GeO<sub>8</sub>Ti<sub>3</sub> (P4<sub>1</sub>22, No. 91) by an optimally tuned hybrid (PBE-based, with a spin-orbit correction) -> calculated excess of the least direct gap over the band gap, by the optimally tuned hybrid 0.03 eV